With r²SCAN+D3(BJ), we obtain for BTeF (space group No. 156) a formation energy per atom of -1.10 eV/atom.

With HSE06, we obtain for Ba2SrMn2O8 (space group No. 166) a formation energy per atom of -2.19 eV/atom.

Calculations on SrAlAuS3 (space group Cmcm) with HSE06 yield a formation energy per atom of -1.11 eV/atom.

With r2SCAN, we obtain for IrAsO4 (space group No. 109) a formation energy per atom of -1.00 eV/atom.